Simulation summary

According to r²SCAN, Nb3VGa2C2 [P3m1, no. 156] has a magnetization M of 0.00 Bohr magnetons per atom.
At the r²SCAN level, PaPuMoO6 [P-31c, no. 163] shows a magnetization M of 0.78 Bohr magnetons per atom.